Within B3LYP-D4/C-PCM with 12 explicit outer waters, the water-solvated [Zn(H$_2$P$_2$O$_7$)(H$_2$O)$_4$] complex (octahedral, singlet, ligand bound by 2 phosphoryl O, protonated at phosphoryl O ×2; ligand, in any protonation state: pyrophosphate) is found to have a Zn–O(ligand phosphoryl) bond distance (mean) of 2.090 Å, an average Zn–O$_w$ bond distance of 2.154 Å, a number of hydrogen bonds donated to outer-sphere water molecules of 7 and a number of hydrogen bonds accepted from outer-sphere water molecules of 7.
[Zn(C$_2$H$_4$O$_7$P$_2$)(H$_2$O)$_4$]²⁻(aq) (octahedral, singlet, ligand bound by 2 phosphoryl O, protonated at alcohol O; ligand, in any protonation state: 1-hydroxyethane-1,1-diphosphonate) was studied in B3LYP-D4/C-PCM with 12 explicit outer waters, where its Zn–O(ligand phosphoryl) bond distance (mean) equals 2.064 Å, its average Zn–O$_w$ bond distance equals 2.167 Å, its number of hydrogen bonds donated to outer-sphere water molecules equals 4 and its number of hydrogen bonds accepted from outer-sphere water molecules equals 11.